Simulation summary

| Formula | Symmetry | System | Theory | Remark | Result |
|---|---|---|---|---|---|
| reaction Ti(CH3)CpCl2* + H* → TiCpCl2* + CH4* on Al-terminated Al3Ti(110) | - | - | harmonic transition-state theory on optB88-vdW//rev-vdW-DF2 | the same calculation in rev-vdW-DF2 missed its lab check on barriers; the barrier may be far too high, as the path may not begin at the reactant's lowest pose | log10(kf/s⁻¹) at 200 °C, per site at unit coverages 2.7; log10(kf/s⁻¹) at 300 °C, per site at unit coverages 4.6; log10(kf/s⁻¹) at 400 °C, per site at unit coverages 5.9; log10 of the reverse rate coefficient in s⁻¹ per surface site at 300 °C, for unit coverages of the reacting species -7.4 |
| gaseous PFBr2 | - | name: dibromofluorophosphine | ωB97X-D3(BJ) | - | phosphorus–fluorine distance 1.585 Å; center–ligand internuclear distance R(P–Br) 2.206 Å; Br–P–Br valence angle 100 deg; angle subtended at P by Br and F 99 deg |
| amorphous In-Ga-O with In:Ga = 3:1 | - | In atom (bonded to 5 O; 2.88 Å from the defect) at interstitial H (charge +1; as a hydroxyl; nearest metals In at 2.8 Å, Ga at 2.9 Å, In at 2.9 Å, In at 3.1 Å and In at 3.1 Å) | LAK on r2SCAN geometries | such values missed their lab check, which had only other elements; a learned potential made the glass; includes a lasting rearrangement of the glass | ¹¹⁵In NQCC (C_Q) 196 MHz |
| gaseous N2F4 | - | name: tetrafluorohydrazine | ωB97M-V without VV10//ωB97X-D3(BJ) | - | permanent electric dipole moment 0.22 D; isotropic static electronic polarizability 4.35 Å³ |
| the gas-phase dissociative ionization e⁻ + GeCl2(NCMe) → GeCl2 + MeCN⁺ + 2 e⁻ | - | NCMe: acetonitrile | r2SCAN-D4//ωB97X-D3(BJ) | not checked against measurements | thermodynamic threshold (T = 0 K) 12.16 eV |
| Al | Fm-3m | Be on Al's site | DFT (r2SCAN) | - | defect relaxation volume (216-site supercell) -6.8 Å³; shortest defect–Al distance 2.77 Å |
| a free-standing (211) film of 5 cation layers cut from antipolar orthorhombic (Pbca) HfO2 | - | indexed on a 10.0 × 5.2 × 5.0 Å cell, at +3% biaxial strain, bare | r2SCAN+rVV10 | not checked against measurements | surface energy σ (mean of both faces, relative to the equally strained crystal) 1.73 J/m²; energy difference ΔE relative to the undeformed monoclinic (P21/c) bulk crystal 611.2 meV per cation; ΔE_bulk of the parent crystal at the same strain vs. the strain-free m-phase (P21/c) 98.5 meV per cation; abs. face-to-face vacuum-level offset 0.70 eV |
| bare ruthenium(0001) | - | tricarbonyl(trimethylenemethane)ruthenium adsorbed on a full inhibitor layer of hexanethiol (bound by HexSH → C6H13S* + ½ H2; 5.7 per nm²), A = 1.57 nm², P = 10 Pa | transition-state theory on r2SCAN+rVV10 | not checked against measurements; with estimated vibrations | log10(equilibrium coverage) of the molecularly adsorbed species at 250 °C, as a fraction of sites and with reactions neglected -11.4 |
| interface between Si4O5N2 and Si(001) | - | Si dangling bond (backed by three Si, a model of the Pb1 centre) near the interface, 1.0 Å into the Si from interface 2, total charge 0, reaction: Si-H → bare Si + H in a nearby bond | hybrid DFT (HSE06) | one path at one site in one model; the products have a lower arrangement; this method missed its lab check | reverse barrier 0.36 eV; reaction energy 2.14 eV |
| e + WOBr → Br + WO+ + 2e (dissociative ionization, gas phase) | - | - | r2SCAN-D4//ωB97X-D3(BJ) | not checked against measurements | thermodynamic threshold (T = 0 K) 11.94 eV |
| gaseous NbO2Br | - | name: bromodioxoniobium | ωB97X-D3(BJ) | - | center–ligand internuclear distance R(Nb–O) 1.695 Å; niobium–bromine distance 2.476 Å; angle subtended at Nb by Br and O 116 deg; O–Nb–O valence angle 107 deg |
| single Ti atom adsorbed on a suspended 2H-WS2 monolayer | - | - | hybrid DFT (HSE06) | the same atoms are lower as another defect; not checked against measurements | ΔHf for q = 0 with hcp Ti as the reservoir 2.86 eV |